DFT results

Q: What does r2SCAN meta-GGA give for a complex of germanium at the zirconium position and fluorine at an interstitial site in m-zirconium dioxide (in its lowest form at each charge) (remark: not checked against measurements)?
A: The minimum eigenvalue of the elastic dipole tensor P(q = -3), electron chemical potential at the VBM (positive for a defect that expands the host) is 10.2 eV, the middle principal elastic dipole moment at charge -3, Fermi level at VBM (sign convention: positive expands the crystal) is 17.1 eV and the most positive principal value of the elastic dipole tensor for charge state -3, Fermi level pinned at the VBM (positive for an expansive defect) is 25.9 eV.

Task: estimate the r²SCAN+rVV10 result for a free-standing (11-20) film of 10 cation layers cut from wurtzite (P63mc) ZnO (at +2% biaxial strain, bare) (remark: not checked against measurements).
Answer: polar displacement in the middle of the film as a fraction of the bulk value, along the bulk displacement direction 100 %, magnitude of the in-plane cation–anion polar displacement at the film center 0.664 Å and absolute value of the out-of-plane polar displacement u_OOP (cations relative to anions, slab centre) 0.000 Å

Task: estimate the DFT-LDA result for polar orthorhombic (Pca21) HfO2 with Ba on 3.12% of the cation sites and compensating vacancies on 1.56% of the O sites ((001) film at -3% biaxial strain, one quasi-random Hf31BaO63 cell, single domain, axis 1 the long one and 3 along the polarization as counted from fluorite) (remark: not checked against measurements).
Answer: elastic modulus C44 98 GPa, elastic modulus C55 107 GPa and elastic modulus C66 150 GPa

Q: What does ωB97X-D3(BJ) give for gaseous SbI2⁻ (triplet, anion of: antimony diiodide) (remark: a ground state's spin is unsure)?
A: The Sb–I distance (center to ligand) is 2.929 Å and the I–Sb–I valence angle is 180 degrees.

Task: estimate the harmonic transition-state theory on RPBE//rev-vdW-DF2 result for the reaction C6H6* → cyclo[CCHCHCHCHCH]* + H* on Ir(211).
Answer: 200 °C forward rate constant, log10(k/s⁻¹) -1.7, 300 °C forward rate constant, log10(k/s⁻¹) 0.9, 400 °C forward rate constant, log10(k/s⁻¹) 2.8, 300 °C reverse rate constant per site at unit coverages, log10(k/s⁻¹) 3.7 and log10 of the reaction probability per gas-surface collision at 300 °C -7.2

Q: What does CCSD(T)//ωB97X-D3(BJ) give for the dissociative attachment process e + TaHCl4 → Cl + TaHCl3⁻ in the gas phase (remark: not checked against measurements)?
A: The thermochemical threshold at 0 K is 2.30 eV.

Task: estimate the PBE0-D3(BJ) on r²SCAN+rVV10 geometries result for the reaction Si-H + NH3 → Si-NH2 + H2 of one molecule with one Si-H bond in a-SiC:H with 42 at.% H (modeled as Si40C44H60) (at one 1.48 Å bond picked as typical, with the attacked Si bonded to 1 H, 1 C and 2 Si, and the leaving H to 1 Si) (remark: the glass is a bond-switching model).
Answer: calculated Eg(Γ) before the molecule arrives 4.57 eV, calculated Eg(Γ) of the cell in the reactant complex 4.59 eV and calculated zone-centre energy gap of the cell at the product geometry 4.41 eV

Task: estimate the LAK on r²SCAN geometries result for an O atom (neighbours Ga at 1.89 Å (which has 3 O), In at 2.17 Å (5 O), In at 2.24 Å (6 O), In at 2.26 Å (6 O); 2.8 Å from the defect) at an O vacancy (charge +1; the missing O was bonded to 2 In and 2 Ga; nearest metals Ga at 1.8 Å, Ga at 2.2 Å, In at 2.5 Å, In at 2.6 Å and In at 3.6 Å) in amorphous In-Ga mixed oxide with a molar In-to-Ga ratio of 3:1 (remark: a learned potential made the glass; it may ionize in a larger cell; this form is never the stable one in HSE06).
Answer: Ns↑ − Ns↓ in the atom's PAW sphere 0.006 electrons and p-orbital spin population in the atom's PAW sphere 0.041 electrons